Formula & System & Theory & Remark & Result \\
\hline
H_O (one H on an O site) in amorphous InGaZnO4 & EF − E_CBM = 0, vs. ½O2 and ½H2 & HSE06 (relaxed in HSE06) & a learned potential made the glass; not checked against measurements; some of its traps are shallow in r2SCAN, and may ionise in a larger cell & standard deviation of the defect formation energy across sites (q = -1) 0.45 eV \\
O vacancy holding two H in amorphous In-Ga-Zn oxide (In:Ga:Zn = 5:1:6) & EF − E_CBM = 0, vs. ½O2 and ½H2 & DD-PBE0 & a learned potential made the glass; not checked against measurements & standard deviation of the defect formation energy across sites (q = +2) 0.54 eV \\
an O vacancy in amorphous In-Ga-Zn oxide (In:Ga:Zn = 3:2:1) & Fermi level at the conduction band minimum, against ½O2 & HISS & a learned potential made the glass; not checked against measurements; some of its traps are shallow in r2SCAN, and may ionise in a larger cell & standard deviation of the defect formation energy across sites (q = 0) 0.43 eV \\
chlorine-on-oxygen substitutional defect in amorphous indium-gallium-zinc oxide (In:Ga:Zn molar ratio of 10:1:1) & EF − E_CBM = 0, vs. ½Cl2 and ½O2 & DD-PBE0 & a learned potential made the glass; not checked against measurements; the sites that gave a value needn't be typical; some sites trap no further electrons; some of its traps are shallow in r2SCAN, and may ionise in a larger cell & standard deviation of the defect formation energy across sites (q = -1) 0.58 eV \\
fluorine-on-oxygen substitutional defect in amorphous indium-gallium-zinc oxide (In:Ga:Zn molar ratio of 2:2:1) & EF − E_CBM = 0, vs. ½F2 and ½O2 & HSE06 (relaxed in HSE06) & a learned potential made the glass; not checked against measurements; some sites trap no further electrons; some of its traps are shallow in r2SCAN, and may ionise in a larger cell & standard deviation of the defect formation energy across sites (q = -1) 0.45 eV \\
interstitial H in a non-crystalline In-Ga-Zn mixed oxide (In:Ga:Zn = 2:1:3 by moles of metal) & EF at the CBM, referenced to ½H2 & HISS & a learned potential made the glass; not checked against measurements & standard deviation of the defect formation energy across sites (q = +1) 0.26 eV; site-to-site standard deviation of the defect formation energy (q = -1, hydride only for q = -1) 0.32 eV \\
interstitial H in amorphous In-Ga-Zn oxide (In:Ga:Zn = 4:1:1) & Fermi level at the conduction band minimum, against ½H2 & HSE06 (relaxed in HSE06) & a learned potential made the glass; not checked against measurements & standard deviation of the defect formation energy across sites (q = +1) 0.18 eV; site-to-site standard deviation of the defect formation energy (q = -1, hydride only for q = -1) 0.28 eV \\
one H sitting in an O vacancy of amorphous In-Zn oxide having In:Zn = 1:3 & EF − E_CBM = 0, vs. ½O2 and ½H2 & HSE06 (relaxed in HSE06) & a learned potential made the glass; not checked against measurements & standard deviation of the defect formation energy across sites (q = +1) 0.35 eV \\